Computed values

Task: estimate the HSE06 with spin-orbit coupling result for Si2SeS [P21/m, monoclinic].
Answer: SOC-induced band gap narrowing (HSE06) 0.00 eV

Q: What does HSE06 with spin-orbit coupling give for HgSb2 [P-3m1]?
A: The SOC-induced band gap narrowing (HSE06) is 0.00 eV.